DFT results

Compound, Symmetry, System, Theory, Remark, log10 of the vacancy concentration per host atom required to trap 50% of the O at 100 °C, log10 of the vacancy concentration per host atom required to trap 50% of the O at 400 °C, log10 of the vacancy concentration per host atom required to trap 50% of the O at 800 °C
VSi2, P6222, O trapped at a vacancy of Si, PBEsol on rescaled r2SCAN geometries, not checked against measurements, -27.0, -15.1, -9.5